DFT results

Within PBEsol on HSE06 geometries, the point defect Tcᵢ in elemental silicon (charge 0, spin 1/2, about D2d symmetry, nucleus: Si with 4 Si at 2.36 Å, 5.93 Å from the atom with the most spin, mean of 8 alike) (remark: not a gapped ground state in this method; sensitive to the k-mesh; the isotropic part lacks core polarization) is found to have a Si-29 contact hyperfine constant of -7.66 MHz and a ²⁹Si dipolar hyperfine coupling T (A∥ = a_iso + 2T) of -0.43 MHz.